Within r2SCAN meta-GGA, orthorhombic RuCo<sub>5</sub> in Cmmm, orthorhombic is found to have a cell volume per atom of 11.5 Å³/atom.
Ag2CdGeSe3Te in Cm (+0.5% uniaxial strain along [100]) was studied in SOGGA, where its cell volume per atom equals 26.6 Å³/atom.
hexagonal ScAuAl in P-62c, hexagonal (-1.6% biaxial strain in the (10-10) plane) was studied in PET-OMat-S (machine-learned potential), where its cell volume per atom equals 18.4 Å³/atom.
Within sX-LDA, Al2TeSe in P3m1 is found to have a cell volume per atom of 26.9 Å³/atom.
orthorhombic Ga<sub>4</sub>As<sub>3</sub>Bi in Amm2, orthorhombic (Pm order) was studied in DFT (PBEsol), where its cell volume per atom equals 25.1 Å³/atom.
orthorhombic BaSc<sub>4</sub>O<sub>7</sub> in Pmmn, orthorhombic was studied in r2SCAN meta-GGA, where its cell volume per atom equals 15.3 Å³/atom.
tetragonal Ta<sub>5</sub>WMn<sub>4</sub> in P4/mmm, tetragonal was studied in r²SCAN+rVV10, where its cell volume per atom equals 14.6 Å³/atom.
Within optB88-vdW, rhombohedral COTe in R3m, rhombohedral (at 2 GPa) is found to have a cell volume per atom of 22.7 Å³/atom.